First-principles data

When AgAs3Si4 (P-43m, No. 215) is calculated with r²SCAN, the bulk modulus is 65 GPa.
When C4IrW5 (P-6m2, No. 187) is calculated with r²SCAN, the bulk modulus is 384 GPa.
We ran r²SCAN on N2TiV (R-3m, No. 166) and found that its bulk modulus is 271 GPa.
When Al2As2TeZn (Pmn2_1, No. 31) is calculated with r²SCAN, the bulk modulus is 66 GPa.
We ran r²SCAN on Ba2O6TaTi (Fm-3m, No. 225) and found that its bulk modulus is 173 GPa.
We ran r²SCAN on B4Ba3Be4O21Si4 (Pmn2_1, No. 31) and found that its bulk modulus is 97 GPa.
When LaMg2N4Ta (I-42m, No. 121) is calculated with r²SCAN, the bulk modulus is 118 GPa.
When Al2MgS5Sn (P-3m1, No. 164) is calculated with r2SCAN+rVV10, the bulk modulus is 37 GPa.
When Sc3SiTe2 (C2/m) is calculated with r²SCAN, the bulk modulus is 70 GPa.
When As4Ga2SiZn (I-4, No. 82) is calculated with r²SCAN, the bulk modulus is 75 GPa.
We ran r2SCAN+rVV10 on Ba6Bi3F8Sr (Pbam, No. 55) and found that its bulk modulus is 40 GPa.
We ran r²SCAN on NiAs-type IrSb and found that its bulk modulus is 178 GPa.